{"compound": "Cd6Be2Se5Te3", "space_group": "P3m1", "method": "PBEsol", "atomic volume [Å3/atom]": 27}
{"compound": "GeMn2V", "space_group": "P4/mmm", "system": "-2.4% (100) biaxial strain", "method": "OFR2", "atomic volume [Å3/atom]": 11}
{"compound": "As2Au4Sr", "space_group": "R-3m", "method": "PET-MAD-S 1.6 (machine-learned potential)", "atomic volume [Å3/atom]": 21}
{"compound": "As2Ga6InSb5", "space_group": "R3m", "method": "PBEsol", "atomic volume [Å3/atom]": 28}
{"compound": "Cs2InSb", "space_group": "P21/m", "system": "uniaxially strained by -0.5% along [010]", "method": "PBEsol", "atomic volume [Å3/atom]": 47}
{"compound": "C3Cd2HgN6", "space_group": "C2/m", "method": "PET-OMAD-S (machine-learned potential)", "atomic volume [Å3/atom]": 13}
{"compound": "Ca6MoO12W", "space_group": "R-3", "method": "PET-OMAD-S (machine-learned potential)", "atomic volume [Å3/atom]": 14}
{"compound": "CsFI", "space_group": "I4/mmm", "method": "PBEsol", "atomic volume [Å3/atom]": 33}